Computed values

Task: estimate the PBEsol result for zinc-blende GaN in F-43m (temperature: 300, grain: 20).
Answer: κ_L along the c axis at room temperature from the phonon BTE with PBEsol 215.56 W m⁻¹ K⁻¹
In the lab, GaN (P63mc) shows a thermal conductivity of 200 W/(m K) (along c).